First-principles data

With r²SCAN, we obtain for K2Ba2GaGe2 in Cmcm an average volume per atom of 38.5 A^3/atom.
With r²SCAN, we obtain for Ni2NbSi in Pmn21 (no spin) an average volume per atom of 12.6 A^3/atom.
With r2SCAN+rVV10, we obtain for CuMg₂AlTe₄ in No. 121 an average volume per atom of 30.1 A^3/atom.
With r²SCAN, we obtain for InTi3N3 in P4/mmm (no spin) an average volume per atom of 13.0 A^3/atom.